DFT results

Formula, Symmetry, Theory, Remark, Formation energy referenced to the F-43m phases of InP and BP [meV/atom]
InBP2, "P-4m2, #115", PBE, doubtful: the cell and its end members may not have kept one structure, 388.7
In3BP4, P-43m, PBE, -, 213.4